Simulation summary

HSE06 predicts that carbon on the boron site in PdNi2B (Cmcm) (substitution level 1/6) has an energy of substitution of 1.70 eV.
r2SCAN gives neutral antisite copper on the antimony sublattice (site 1 of 3) in Cu11Sb3 (Pm) (28-atom simulation cell) a density of electronic states g(E) within roughly 0.4 eV on either side of the Fermi level of 0.265 states/eV per atom.